Computed values

Q: What does PBEsol give for Ag2Pd2Al3 [Imm2] (remark: doubtful: the cell and its end members may not have kept one structure)?
A: The ΔH_mix relative to Ag₄Al₃ (Immm) and Pd₄Al₃ (Immm) is -28.35 meV/atom.